DFT results

When monoclinic Al2Hf5 (space group C2/m, monoclinic) (at 6 gigapascals) is calculated with DFT-HSE06, the theoretical bandgap energy is 0.00 eV.
When C3Si (space group Pmma) is calculated with DFT-HSE06, the theoretical bandgap energy is 1.27 eV.
We ran HSE03 on Y4Ti4Ga3Ge (space group I4mm) (on the lattice of Y4Ti4Si3Ge) and found that its theoretical bandgap energy is 0.00 eV.
When tetragonal Al2CaSe4 (space group I422, tetragonal) is calculated with DFT-HSE06, the theoretical bandgap energy is 3.73 eV.